crystal, space group, method, superconducting transition temperature for μ* = 0.10 [K], superconducting transition temperature for μ* = 0.16 [K]
AgMn2Ti3, P4/mmm, r2SCAN, 0.15, 0.00
Ni3MgSi6, R-3m, r2SCAN, 0.00, 0.00
cubic BiAuCa, -, PBEsol with spin–orbit coupling, 0.00, 0.00
Zn3Ag2La, P6/mmm, r2SCAN, 2.3, 0.96
LaRu2Ge2, I4/mmm, r2SCAN, 0.00, 0.00
Ti2Ta2In, I4/mmm, r2SCAN, 2.4, 0.80
Mg4Rh7P6, Im-3m, r2SCAN, 0.51, 0.00
WTa8, I4/mmm, PBEsol with spin–orbit coupling, 5.5, 2.9
La4Sb3, I-43d, PBEsol with spin–orbit coupling, 1.9, 0.72
ScB4, P4/mbm, r2SCAN, 0.45, 0.00
Ru4Y3Si12, Cmce, PBEsol, 2.7, 0.75
Sn4Pt2Pd, R-3m, r2SCAN, 0.42, 0.00